Computed values

compound  symmetry  system  method  energy relative to the unstrained cell [meV/atom]  mean in-plane stress, positive in tension [GPa]
Ba2HgSbBi  Cmc21  +1.5% biaxial strain in the (001) plane, other dimensions held  SevenNet-l3i5 (machine-learned potential)  2.967  0.747